Simulation summary

Task: estimate the optB88-vdW//r2SCAN+rVV10 result for the reaction acetone → acetone* (bound by its C and its O) on a-HfO2 with an OH site density of 6.7 sites/nm² (1.19 nm² cell) (remark: not checked against measurements; one patch of a glass that a learned potential made).
Answer: reaction energy (from the separated reactants to the adsorbed products) -0.53 eV